Na$_2$ScInI$_6$ (R3) by PBEsol → E$_f$ -1.25 eV/atom
BaCa$_2$LaCu (P4/mmm) by MS-B86bl (remark: doubtful: it includes the strain energy of another functional's geometry) → E$_f$ 0.04 eV/atom
CdMg6S7 (R3m) by PBEsol → E$_f$ -1.31 eV/atom
CrFeCoGe (F$\bar{4}$3m) by r2SCAN (remark: doubtful: the cells may be in different spin or electronic states, so their differences needn't come from the stated change) → E$_f$ 0.09 eV/atom
InGa3Al2Sb6 (C222) by vdW-DF3-opt1 (remark: doubtful: it includes the strain energy of another functional's geometry) → E$_f$ -0.13 eV/atom
NaRhF6 (R-3) by MS0 (remark: doubtful: it includes the strain energy of another functional's geometry) → E$_f$ -1.82 eV/atom
Cs2LiWF6 (Fm-3m) by r2SCAN → E$_f$ -2.56 eV/atom
SrCd$_2$O$_3$ (Immm) by r2SCAN+D4 → E$_f$ -1.79 eV/atom